Calculated properties

Calculations on a neutral oxygen vacancy defect (site 1 of 6) in Sr4Hf3TiO12 in P-1 (40 atoms per supercell) with hybrid DFT (HSE06) yield a calculated widest DOS gap near the Fermi level EF of 3.375 eV and a calculated energy separation between the highest filled and lowest empty states of 0.784 eV. Calculations on NiHg4 in Im-3m with DFT (LDA) yield a DOS within ~0.4 eV of EF of 0.289 states/eV per atom.